r²SCAN+rVV10 gives the reaction Hf* + 4 F* + 3 Si(CH3)3(OCH3)(g) → HfF(OCH3)3(g) + 3 SiF(CH3)3(g) at the added Hf atom (originally bonded to 6 F) on HfF4(100) with one added HfF4 unit (1.52 nm^2 surface supercell) (remark: this method missed its lab check on which materials etch) an overall reaction energy per atom removed of 1.79 eV. rev-vdW-DF2//r²SCAN+rVV10 predicts that the reaction Zr* + 4 F* + 4 SiH4(g) → Zr vacancy + ZrH4(g) + 4 SiH3F(g) at a top Zr atom (originally bonded to 6 F) on amorphous-state ZrF4 (1.39 nm^2 surface supercell) (remark: r2SCAN+rVV10 missed its lab check on which materials etch; one site of one small amorphous model) has an overall reaction energy per atom removed of 7.55 eV.